{"compound": "OH/H-terminated Si(100)-(2×1) (one of each per dimer, all OH on the same side of the dimer row)", "system": "C atom (in C2HF3O2; bonded to 3 F and C) of reacted CF3COOH (inserted into a surface Si-Si bond), adsorbed at a surface density of 0.85 × 10¹⁴ per cm²", "method": "r2SCAN on r2SCAN+rVV10 geometries", "remark": "other products may be lower; less sure, as electrons probably drifted into a level that the hole pulls down", "Bader charge on core-ionised C, counting the hole's positive charge [e]": 0.89, "Bader electron gain ΔN of the adsorbate in response to core ionization (overestimates the transferred charge)": 0.23}
{"compound": "hydroxylated α-Al2O3(0001) surface with 15.3 bridging OH groups per nm²", "system": "C atom (in a molecule with no bond to the surface; bonded to 2 O and C) of intact adsorbed acetic acid, adsorbed at a surface density of 0.73 × 10¹⁴ per cm²", "method": "r2SCAN on r2SCAN+rVV10 geometries", "remark": "less sure, as electrons probably drifted into a level that the hole pulls down", "Bader charge on core-ionised C, counting the hole's positive charge [e]": 0.46, "Bader electron gain ΔN of the adsorbate in response to core ionization (overestimates the transferred charge)": 0.17}
{"compound": "monoclinic HfO2(-111) hydroxylated to 2.3 bridged and 2.3 terminal OH groups/nm²", "system": "C atom (bonded to H and 2 N; C-N 1.33 to 1.34 Å) of intact adsorbed 1,2,4-triazole, adsorbed at a surface density of 0.76 × 10¹⁴ per cm²", "method": "r2SCAN on r2SCAN+rVV10 geometries", "ground-state Bader charge of C [e]": 1.09, "Bader charge on core-ionised C, counting the hole's positive charge [e]": -0.19, "Bader electron gain ΔN of the adsorbate in response to core ionization (overestimates the transferred charge)": 0.13}
{"compound": "(101) surface of α-cristobalite SiO2 with a single-silanol density of 4.9 nm⁻²", "system": "C atom (in C8H19MoN2; bonded to N and 3 C; one of 2 alike) of the adsorbed product of the step O-Mo(NtBu)2(NMe2)* → O-MoH(NtBu)2* + MeN=CH2 (earlier: Mo(NtBu)2(NMe2)2 binds at O-H and loses NMe2 as HNMe2), adsorbed at a surface density of 0.61 × 10¹⁴ per cm²", "method": "r2SCAN on r2SCAN+rVV10 geometries", "remark": "the product may have lower forms", "ground-state Bader charge of C [e]": 0.41, "Bader charge on core-ionised C, counting the hole's positive charge [e]": -0.69, "Bader electron gain ΔN of the adsorbate in response to core ionization (overestimates the transferred charge)": 0.12, "initial-state ΔBE(C 1s) range across like atoms (max − min) [eV]": 0.22}
{"compound": "clean NiSi(010) (Pnma setting, b the shortest axis)", "system": "C atom (in C4F5; bonded to 2 F and C) of reacted hexafluorobutadiene (split into C4F5 (on Ni and Si) and F (on Si)), adsorbed at a surface density of 0.89 × 10¹⁴ per cm²", "method": "r2SCAN on r2SCAN+rVV10 geometries", "remark": "the thin slab distorts; the surface is metastable, as it has a lower form; other products may be lower", "ground-state Bader charge of C [e]": 0.98, "Bader charge on core-ionised C, counting the hole's positive charge [e]": 0.20, "Bader electron gain ΔN of the adsorbate in response to core ionization (overestimates the transferred charge)": 0.70}
{"compound": "adsorbate-free Ru(0001)", "system": "C atom (in C8H8O2Ru; bonded to H, 2 C and Ru; one of 4 alike) of reacted tricarbonyl(1,3-cyclohexadiene)ruthenium (split into C8H8O2Ru (on Ru) and CO (on Ru)), adsorbed at a surface density of 0.99 × 10¹⁴ per cm²", "method": "r2SCAN on r2SCAN+rVV10 geometries", "remark": "other products may be lower", "ground-state Bader charge of C [e]": -0.13, "initial-state ΔBE(C 1s) range across like atoms (max − min) [eV]": 0.20}
{"compound": "RuAl(110) (clean surface)", "system": "C atom (in C6H18N3Si; bonded to 3 H and N; one of 6 alike) of reacted SiH(NMe2)3 (split into C6H18N3Si (on Ru) and H (on Ru)), adsorbed at a surface density of 1.00 × 10¹⁴ per cm²", "method": "r2SCAN on r2SCAN+rVV10 geometries", "remark": "other products may be lower", "ground-state Bader charge of C [e]": 0.39, "initial-state ΔBE(C 1s) range across like atoms (max − min) [eV]": 0.63}
{"compound": "0.25 ML O(fcc)/Ir(111)-(2×2)", "system": "C atom (bonded to N and 2 C; C-N 1.35 Å, C-C 1.39 to 1.41 Å) of intact adsorbed benzotriazole, adsorbed at a surface density of 0.98 × 10¹⁴ per cm²", "method": "r2SCAN on r2SCAN+rVV10 geometries", "ground-state Bader charge of C [e]": 0.34, "Bader charge on core-ionised C, counting the hole's positive charge [e]": -0.80, "Bader electron gain ΔN of the adsorbate in response to core ionization (overestimates the transferred charge)": 0.67}
{"compound": "bare amorphous InGaZnO4", "system": "C atom (bonded to O and Co) of intact adsorbed CoCp(CO)2, coverage 0.86 per nm²", "method": "r2SCAN on r2SCAN+rVV10 geometries", "remark": "one small patch, and a learned potential made the glass; a bond of the surface opens; less sure, as electrons probably drifted into a level that the hole pulls down", "Bader charge on core-ionised C, counting the hole's positive charge [e]": 0.40, "Bader electron gain ΔN of the adsorbate in response to core ionization (overestimates the transferred charge)": 0.30}
{"compound": "cubic In2O3", "system": "aluminum substitutional on indium paired with a carbon substitutional on oxygen, charge +2, on the In site with 6 O at 2.13 to 2.23 Å, atom: C with 2 O at 1.29 Å and 1 Al at 1.91 Å, part of the defect", "method": "r²SCAN", "ground-state Bader charge of C [e]": 1.00}
{"compound": "TiN(100) (clean surface)", "system": "C atom (bonded to 3 H and C) of intact adsorbed SiMe3(OEt), adsorbed at a surface density of 0.86 × 10¹⁴ per cm²", "method": "r2SCAN on r2SCAN+rVV10 geometries", "ground-state Bader charge of C [e]": 0.02}
{"compound": "adsorbate-free Mo(110)", "system": "C atom (bonded to 2 H and 2 C) of intact adsorbed butanal, adsorbed at a surface density of 0.89 × 10¹⁴ per cm²", "method": "r2SCAN on r2SCAN+rVV10 geometries", "ground-state Bader charge of C [e]": 0.12, "Bader charge on core-ionised C, counting the hole's positive charge [e]": -1.06, "Bader electron gain ΔN of the adsorbate in response to core ionization (overestimates the transferred charge)": 0.44}
{"compound": "4H-SiC", "system": "chlorine substitutional on carbon paired with a nitrogen substitutional on carbon, 4H, q = 0, C site (4 × Si at 1.88–1.90 Å)", "method": "r²SCAN", "mean Bader charge on 2 C atoms at 3.4 Å from the defect centre [e]": -2.75, "C Bader charge (one atom, 3.5 Å from the defect center) [e]": -2.72, "Si Bader charge (one atom, 3.7 Å from the defect center) [e]": 2.18, "C Bader charge (one atom, 3.9 Å from the defect center) [e]": -2.74, "Si Bader charge (one atom, 3.9 Å from the defect center) [e]": 1.91, "C Bader charge (one atom, 4.0 Å from the defect center) [e]": -2.79}
{"compound": "adsorbate-free W(110)", "system": "C atom (bonded to 2 C and S, and to W of the surface) of intact adsorbed PhSH, adsorbed at a surface density of 0.88 × 10¹⁴ per cm²", "method": "r2SCAN on r2SCAN+rVV10 geometries", "remark": "at best metastable, as a reacted form is lower", "ground-state Bader charge of C [e]": -0.35, "Bader charge on core-ionised C, counting the hole's positive charge [e]": -1.23, "Bader electron gain ΔN of the adsorbate in response to core ionization (overestimates the transferred charge)": 0.96}
{"compound": "(0001)-oriented β-Si3N4 with surface concentrations of 6.0 × 10¹⁴ NH2/cm² and 6.0 × 10¹⁴ NH/cm²", "system": "C atom (in C5H5Mg; bonded to H, 2 C and Mg; one of 2 alike) of the adsorbed product of the step N-H* + MgCp2 → N-Mg(C5H5)* + CpH, adsorbed at a surface density of 0.67 × 10¹⁴ per cm²", "method": "r2SCAN on r2SCAN+rVV10 geometries", "remark": "the product may have lower forms", "ground-state Bader charge of C [e]": -0.23, "Bader charge on core-ionised C, counting the hole's positive charge [e]": -1.32, "Bader electron gain ΔN of the adsorbate in response to core ionization (overestimates the transferred charge)": 0.10}
{"compound": "bare monoclinic ZrO2(-111)", "system": "C atom (bonded to 3 H and C; one of 2 alike) of intact adsorbed Ru(EtCp)2, coverage 0.75 per nm²", "method": "r2SCAN on r2SCAN+rVV10 geometries", "ground-state Bader charge of C [e]": 0.01, "Bader charge on core-ionised C, counting the hole's positive charge [e]": -1.11, "Bader electron gain ΔN of the adsorbate in response to core ionization (overestimates the transferred charge)": 0.07, "initial-state ΔBE(C 1s) range across like atoms (max − min) [eV]": 0.20}